Computed values

We ran r²SCAN on a (10-11)-oriented trigonal CaAs<sub>2</sub>O<sub>6</sub> surface [P-31m, no. 162] and found that its surface energy is 0.86 J m⁻². When a (210)-oriented orthorhombic BeZnS<sub>2</sub> surface [Pna2<sub>1</sub>, no. 33] is calculated with r²SCAN, the surface energy is 0.55 J m⁻². We ran r²SCAN on a (110)-oriented orthorhombic PtFeLiO<sub>4</sub> surface [Imma, no. 74] and found that its surface energy is 1.34 J m⁻². When a (221)-oriented orthorhombic AlYB<sub>4</sub> surface [Cmmm, no. 65] is calculated with r²SCAN, the surface energy is 1.96 J m⁻². When a (102)-oriented chalcopyrite CdGeP<sub>2</sub> surface is calculated with r²SCAN, the surface energy is 0.74 J m⁻². We ran r2SCAN+rVV10 on a (001)-oriented triclinic Sn<sub>2</sub>CdHgCs<sub>4</sub> surface [P-1, no. 2] and found that its surface energy is 0.20 J m⁻². We ran r²SCAN on the (0001) surface of Y3InCN [P63mc] and found that its surface energy is 1.13 J m⁻². We ran r2SCAN+U on a (001)-oriented monoclinic FeMn<sub>2</sub>CsO<sub>6</sub> surface [C2/m, no. 12] (remark: may be polar) and found that its surface energy is 0.89 J m⁻². When the (100) surface of Hg2Se [Cmcm] is calculated with r2SCAN+D4, the surface energy is 0.22 J m⁻². We ran r²SCAN on a (010)-oriented monoclinic ordered Hf<sub>0.5</sub>Ti<sub>0.5</sub>O<sub>2</sub> surface [P2<sub>1</sub>/c, no. 14] and found that its surface energy is 1.17 J m⁻². We ran r²SCAN on the (102) surface of KBa3Ti2Nb2O12 [P-4m2] and found that its surface energy is 1.04 J m⁻². When the (10-13) surface of Ca2YS3 [P-3m1] is calculated with r2SCAN+rVV10, the surface energy is 0.91 J m⁻². When the (111) surface of VIrGe [F-43m] is calculated with r²SCAN (remark: may be polar), the surface energy is 2.02 J m⁻². When a (110)-oriented orthorhombic MgGeAs<sub>2</sub> surface [Pna2<sub>1</sub>, no. 33] is calculated with r²SCAN (remark: may be polar), the surface energy is 0.67 J m⁻². We ran r²SCAN on a (101)-oriented tetragonal Pr<sub>2</sub>BC<sub>2</sub> surface [I4/mmm, no. 139] and found that its surface energy is 1.40 J m⁻². We ran r²SCAN on the (20-21) surface of Sc2ReTc3 [P63/mmc] and found that its surface energy is 2.55 J m⁻². When a (100)-oriented triclinic TiLi<sub>2</sub>Cs<sub>2</sub>O<sub>4</sub> surface [P-1, no. 2] is calculated with r²SCAN, the surface energy is 0.38 J m⁻². When a (151)-oriented orthorhombic W<sub>2</sub>TaB surface [Cmcm, no. 63] is calculated with GGA-PBEsol, the surface energy is 3.92 J m⁻². We ran r2SCAN+rVV10 on a (301)-oriented orthorhombic SnCdRbCsTe<sub>4</sub> surface [I222, no. 23] and found that its surface energy is 0.37 J m⁻². We ran r²SCAN on a (116)-oriented tetragonal CuZrHf surface [P4/nmm, no. 129] and found that its surface energy is 2.05 J m⁻². We ran r2SCAN+rVV10 on the (103) surface of ZnSiAs2 [P-42c] and found that its surface energy is 0.99 J m⁻². When a (100)-oriented orthorhombic Sn<sub>3</sub>Ti<sub>2</sub>O<sub>10</sub> surface [Cmm2, no. 35] is calculated with r²SCAN, the surface energy is 1.05 J m⁻². When a (11-20)-oriented rhombohedral Hf<sub>3</sub>YKCN<sub>4</sub> surface [R3m, no. 160] is calculated with r²SCAN, the surface energy is 2.19 J m⁻². When a (210)-oriented cubic Cu<sub>4</sub>Si surface [P2<sub>1</sub>3, no. 198] is calculated with r²SCAN, the surface energy is 1.55 J m⁻².